Calculated properties

1. O-vacancy defect near the SiO2/Si(001) interface, structure 3, 5.6 Å into the amorphous SiO2 from interface 1, site bonded to 2 Si, E_F at the VBM of Si, vs. O2 molecules: HISS (remark: one site in one model; includes a wider rearrangement of the stack; not converged with the cell's size; not checked against measurements) defect formation energy in charge state +2 6.38 eV
2. Ir(acetylacetonate)2 adsorbate on the Ir(100) slab, acac: acetylacetonate: r2SCAN+rVV10//rev-vdW-DF2 (remark: the same calculation in rev-vdW-DF2 missed its lab check) formation energy relative to Ir(s), CH4(g), H2O(g) and H2(g) 8.96 eV
3. CH3O on Cp-precovered Ru(0001) (1.3 Cp/nm²), cell cross-section 1.59 nm^2: r2SCAN+rVV10//rev-vdW-DF2 (remark: the same calculation in rev-vdW-DF2 missed its lab check on clean surfaces) formation energy taking CH4(g), H2O(g) and H2(g) as reference states 0.41 eV
4. adsorbed H atom on F-precovered Rh(111), F precoverage 9.9 × 10¹⁴ cm⁻², cell cross-section 1.01 nm^2: r2SCAN+rVV10//rev-vdW-DF2 (remark: the same calculation in rev-vdW-DF2 missed its lab check on clean surfaces; the slab's lower magnetic state isn't used) formation energy relative to H2(g) -0.38 eV, change in adsorption energy relative to the clean surface (positive = weaker binding) 0.25 eV
5. SiCH3/Ti5Si3(0001) with mixed Si/Ti termination: RPBE//rev-vdW-DF2 (remark: the same calculation in rev-vdW-DF2 missed its lab check; the program warned about an electronic state) formation energy taking CH4(g), SiH4(g) and H2(g) as reference states 0.10 eV
6. SiH2Cl adsorbed on Ru/Si-terminated CsCl-type RuSi(110) precovered with 12.3 O per nm², cell cross-section 0.97 nm^2: optB88-vdW//rev-vdW-DF2 (remark: the same calculation in rev-vdW-DF2 missed its lab check on clean surfaces; the surface itself rearranges; the layer rearranges into a lower form than its reference; the search may have missed a lower arrangement of the layer; may include a further rebuilding of the surface) formation energy taking SiH4(g), HCl(g) and H2(g) as reference states -1.02 eV, change in adsorption energy relative to the clean surface (positive = weaker binding) 1.11 eV
7. AlH(CH3O) adsorbate on D0₂₃-type ZrAl3(110), Al termination: r2SCAN+rVV10//rev-vdW-DF2 (remark: the same calculation in rev-vdW-DF2 missed its lab check) formation energy relative to Al(s), CH4(g), H2O(g) and H2(g) -0.80 eV
8. interstitial C near the nitrided SiO2/4H-SiC(11-20) interface, 0.9 Å into the amorphous SiO2 from interface 2, bonded to 1 N at charge +2, bonded to 1 H + 1 O + 2 Si at charge -2, Fermi level at the VBM of 4H-SiC, against graphite: HISS (remark: one site in one model; the defect moves or rebonds away from this site; not checked against measurements) defect formation energy in charge state -1 7.80 eV
9. SiHF adsorbed on Co/Si-terminated CoSi2(110): RPBE//rev-vdW-DF2 (remark: the same calculation in rev-vdW-DF2 missed its lab check) formation energy taking HF(g), SiH4(g) and H2(g) as reference states -1.30 eV
10. SiHI2 on NiSi2(111) with Si termination and an Cl precoverage of 8.7 per nm², cell cross-section 1.15 nm^2: rev-vdW-DF2 (remark: this method missed its lab check on clean surfaces; the surface itself rearranges; an adsorbed state may be short-lived) formation energy taking HI(g), SiH4(g) and H2(g) as reference states -0.63 eV, change in adsorption energy relative to the clean surface (positive = weaker binding) 1.84 eV
11. CHCHCCHCH adsorbed on Al/Cu-terminated η2-CuAl(001) (axes b < c < a): RPBE//rev-vdW-DF2 (remark: the same calculation in rev-vdW-DF2 missed its lab check) ΔE_form (ref. CH4(g) and H2(g)) 7.12 eV
12. O_i near the a-HfO2/a-Al2O3 interface, amorphous Al2O3 layer, 5.1 Å away from interface 2, bonded to 2 oxygen when the charge is +2 and to 3 aluminum when it is -2, Fermi level at the top of the valence band of amorphous HfO2, with respect to O2 molecules: HSE06 hybrid DFT (remark: one site in one model; includes a wider rearrangement of the stack; the defect moves or rebonds away from this site; not converged with the cell's size; not checked against measurements) defect formation energy in charge state -2 3.66 eV